Computed values

r2SCAN with HSE06 band edges gives a WSi2/Si (001) Schottky junction, with interfacial Bi (remark: this method failed its lab check) an electron barrier height of 0.44 eV and a hole barrier height of 0.68 eV.